DFT results

RPBE//rev-vdW-DF2 run on SiH3N(CH3)2 surface species on a Mo5Si3(110) slab with silicon termination (remark: the same calculation in rev-vdW-DF2 missed its lab check; some starts fell apart, so it may be short-lived) finished: adsorption energy (negative if bound) = -0.54 eV, formation energy (against CH4(g), NH3(g), SiH4(g) and H2(g)) = 1.59 eV
r2SCAN+rVV10 run on SiH3(NEt2) adsorbed on Ru(0001), with a full layer of H in fcc hollows, coverage 0.99 per nm², intact (remark: not checked against measurements) finished: adsorption energy (negative if bound) = -0.76 eV
rev-vdW-DF2//r2SCAN+rVV10 run on Ta(NtBu)(NEt2)3 adsorbed on β-Si3N4(0001) with 6.0 NH2 and 6.0 NH per nm², coverage 0.67 per nm², intact (remark: not checked against measurements) finished: adsorption energy (negative if bound) = -0.81 eV
r2SCAN+rVV10 run on 1,3-dimethylimidazol-2-ylidene adsorbed on bare TiN(100), coverage 0.86 per nm², intact (remark: this method missed its lab check) finished: adsorption energy (negative if bound) = -1.58 eV
RPBE-D3//r2SCAN+rVV10 run on EtOH adsorbed on Ge(100)-(2×1), with one OH and one H on each dimer, and every OH on the same side of the row, coverage 0.78 per nm², intact (remark: not checked against measurements) finished: adsorption energy (negative if bound) = -0.70 eV
RPBE//rev-vdW-DF2 run on N2H4 adsorbed on Mo(110) precovered with 2.9 (CH3)3CN per nm², 1.75 nm² cell (remark: the same calculation in rev-vdW-DF2 missed its lab check on clean surfaces) finished: adsorption energy (negative if bound) = 0.31 eV
rev-vdW-DF2//r2SCAN+rVV10 run on Si2Cl6 adsorption on clean P4_2/mnm TiO2(110), coverage 0.87 per nm², intact (remark: not checked against measurements; depends on the slab's thickness; at best metastable, as a reacted form is lower in r2SCAN+rVV10) finished: adsorption energy (negative if bound) = -0.65 eV
RPBE-D3//r2SCAN+rVV10 run on HNCO on the (101) face of low-cristobalite SiO2 bearing 4.9 single silanol groups per nm², coverage 0.61 per nm², intact (remark: the same calculation in r2SCAN+rVV10 missed its lab check; at best metastable, as a reacted form is lower in r2SCAN+rVV10) finished: adsorption energy (negative if bound) = -0.46 eV
RPBE//rev-vdW-DF2 run on SiH2F2 adsorbed on the Ir (211) facet (remark: the same calculation in rev-vdW-DF2 missed its lab check; some starts fell apart, so it may be short-lived) finished: adsorption energy (negative if bound) = 0.17 eV, formation energy (against HF(g), SiH4(g) and H2(g)) = -2.04 eV
RPBE-D3//r2SCAN+rVV10 run on Mo(CO)6 adsorbed on fluorinated β-Ga2O3(010) with 2.9 terminal and 8.7 bridging F per nm², coverage 0.73 per nm², intact (remark: not checked against measurements; the surface is metastable, as it has a lower form) finished: adsorption energy (negative if bound) = -0.51 eV
optB88-vdW//rev-vdW-DF2 run on RhF6 on the mixed aluminum/rhodium-terminated RhAl (110) surface (remark: the same calculation in rev-vdW-DF2 missed its lab check; some starts fell apart, so it may be short-lived) finished: adsorption energy (negative if bound) = -5.74 eV, formation energy (against Rh(s), HF(g) and H2(g)) = 1.20 eV
r2SCAN+rVV10 run on CH2 on Si(100)-(2×1) with each dimer atom capped by a single H, coverage 0.85 per nm², intact (remark: not checked against measurements; at best metastable, as a reacted form is lower in r2SCAN+rVV10; a bond of the surface opens) finished: adsorption energy (negative if bound) = -1.53 eV
r2SCAN+rVV10//rev-vdW-DF2 run on cod adsorbed on Cu(111), cod: 1,5-cyclooctadiene (remark: the same calculation in rev-vdW-DF2 missed its lab check) finished: adsorption energy (negative if bound) = -0.95 eV, formation energy (against CH4(g) and H2(g)) = 8.26 eV
rev-vdW-DF2 run on tBuNH2 adsorbed on bare W(110), coverage 0.88 per nm², intact (remark: the same calculation in r2SCAN+rVV10 missed its lab check) finished: adsorption energy (negative if bound) = -1.41 eV
rev-vdW-DF2//r2SCAN+rVV10 run on Zr(NEtMe)4 adsorbed on amorphous Al2O3 with 7.2 F per nm², coverage 0.45 per nm², intact (remark: not checked against measurements; one small patch, and a learned potential made the glass; the surface is metastable, as it has a lower form) finished: adsorption energy (negative if bound) = -2.26 eV
RPBE-D3//r2SCAN+rVV10 run on adsorbed NF3 on 4H-SiC(0001):H with every surface Si site bearing one H, coverage 1.02 per nm², intact (remark: not checked against measurements) finished: adsorption energy (negative if bound) = -0.08 eV
rev-vdW-DF2//r2SCAN+rVV10 run on RuO4 on OH-terminated hexagonal La2O3(0001) with 10.0 OH per square nanometre, coverage 0.83 per nm², intact (remark: not checked against measurements; one of several forms of this termination; the surface is metastable, as it has a lower form) finished: adsorption energy (negative if bound) = -0.80 eV
rev-vdW-DF2 run on Al(N(CH3)2)2(Me-AMD) adsorbed on the Al/Ni-terminated NiAl(110) surface, Me-amd: N,N'-dimethylacetamidinate (remark: this method missed its lab check) finished: adsorption energy (negative if bound) = -2.31 eV, formation energy (against Al(s), CH4(g), NH3(g) and H2(g)) = 4.40 eV
r2SCAN+rVV10//rev-vdW-DF2 run on Co(iPr-amd)2 adsorbed on Si-terminated CoSi2(111) precovered with 5.4 Cl per nm², 1.49 nm² cell, iPr-amd: N,N'-diisopropylacetamidinate (remark: the same calculation in rev-vdW-DF2 missed its lab check on clean surfaces; includes a transfer of charge that depends on the cell, and is probably overstated; may be bound too weakly, as this method favours another spin) finished: adsorption energy (negative if bound) = -1.45 eV
optB88-vdW//rev-vdW-DF2 run on CH3 adsorbed on Mo/N-terminated β-Mo2N(001) (remark: the same calculation in rev-vdW-DF2 missed its lab check) finished: adsorption energy (negative if bound) = -2.22 eV, formation energy (against CH4(g) and H2(g)) = 0.19 eV
optB88-vdW//rev-vdW-DF2 run on HCl on Si-terminated tetragonal MoSi2(112) with 9.7 preadsorbed F atoms per nm², 1.24 nm² cell (remark: the same calculation in rev-vdW-DF2 missed its lab check on clean surfaces; the surface itself rearranges; may include a further rebuilding of the surface) finished: adsorption energy (negative if bound) = -0.36 eV, change in adsorption energy from the clean surface (positive if weaker) = -0.05 eV
r2SCAN+rVV10//rev-vdW-DF2 run on cyclo-[CH2CH2CH2CH2CH2] on Si-terminated NbSi2(10-12) (remark: the same calculation in rev-vdW-DF2 missed its lab check) finished: adsorption energy (negative if bound) = -0.44 eV, formation energy (against CH4(g) and H2(g)) = 3.49 eV
rev-vdW-DF2 run on Si3H8 adsorbed on the Si-precovered (2.6 nm⁻²), Ni/Si-terminated (111) surface of NiSi, 1.16 nm² cell (remark: this method missed its lab check on clean surfaces) finished: adsorption energy (negative if bound) = -0.52 eV
rev-vdW-DF2//r2SCAN+rVV10 run on Br/m-ZrO2(-111), hydroxylated, 4.5 bridging OH nm⁻², coverage 0.75 per nm² (remark: not checked against measurements) finished: adsorption energy (negative if bound) = -1.12 eV, adsorption energy (against half a free Br2 molecule) = 0.12 eV